Computed values

- CsCa3Pt (P21/c): r2SCAN (remark: the magnetic order is undecided) net spin moment 0.1 μB per atom
- Pt3Ge (C2/m): r2SCAN net spin moment 0.0 μB per atom
- KTmZrSe4 (P21/c): r²SCAN+rVV10 (remark: 4f moments left out) net spin moment 0.0 μB per atom
- CaAu2F12 (P-4m2): r²SCAN+rVV10 net spin moment 0.0 μB per atom
- Hf2GeO6 (I41/a): r2SCAN net spin moment 0.0 μB per atom
- KIr3B2 (P-3c1): r²SCAN+rVV10 net spin moment 0.0 μB per atom
- TaMo3N6 (P63/mcm): r2SCAN net spin moment 0.0 μB per atom
- NaNbSiO5 (P21/c): r2SCAN net spin moment 0.0 μB per atom
- Sr7Bi2O12 (R32): HSE06 net spin moment 0.0 μB per atom
- Sc3MgCu4 (Im-3m): r2SCAN net spin moment 0.0 μB per atom
- YSbSi2As8Te6 (P-1): r2SCAN net spin moment 0.0 μB per atom
- PbCdV2O8 (C2/m): r²SCAN+U net spin moment 0.0 μB per atom
- Rb2BeSiO4 (F-43m): r2SCAN net spin moment 0.0 μB per atom
- PbTcO3 (P31c): r2SCAN net spin moment 0.0 μB per atom
- Mg31TiIrV15O72 (P3): r2SCAN net spin moment 0.0 μB per atom
- Ba3Lu2Cu2O5Te2 (I4/mmm): SCAN net spin moment 0.0 μB per atom
- thulium(III) iodide (TmI3) (Cmcm): r²SCAN+rVV10 (remark: 4f moments left out) net spin moment 0.0 μB per atom
- NaLuPt6Ag2B2 (Amm2): r2SCAN net spin moment 0.0 μB per atom
- Mn9Cu2Al5 (P4/mmm): r2SCAN (remark: the magnetic order is undecided) net spin moment 0.0 μB per atom
- L12 ScAl3 (Pm-3m): r2SCAN net spin moment 0.0 μB per atom
- SrSc2S4 (Pnma): r²SCAN+rVV10 net spin moment 0.0 μB per atom
- rock-salt SnAs (Fm-3m): r²SCAN+rVV10 net spin moment 0.0 μB per atom
- Ru2PtAl4 (I4/mmm): r2SCAN net spin moment 0.0 μB per atom
- CaPtTe (F-43m): r2SCAN net spin moment 0.0 μB per atom
- La5Ta2O12 (C2/m): PBE0 net spin moment 0.0 μB per atom
- Lu5Si5O17 (P1): r2SCAN net spin moment 0.0 μB per atom
- CoRh2Zn (P4/mmm): r2SCAN net spin moment 1.0 μB per atom
- IrZnAl2 (Fm-3m): r²SCAN+rVV10 net spin moment 0.0 μB per atom
- Pd4B (Pm-3m): r2SCAN net spin moment 0.0 μB per atom
- Ca3GeO5 (P4/ncc): r²SCAN+rVV10 net spin moment 0.0 μB per atom
- Zn3Si5N8 (P1): r2SCAN net spin moment 0.0 μB per atom
- Na23In(CN2)12 (Cm): r2SCAN net spin moment 0.0 μB per atom